DFT results

When In₂ZnTeSe₃ (Cm) is calculated with DFT (PBE) (remark: doubtful: it includes the strain energy of another functional's geometry), the energy of mixing from ZnIn2Se4 and ZnIn2Te4 in the I-42m structure is 5.982 meV/atom.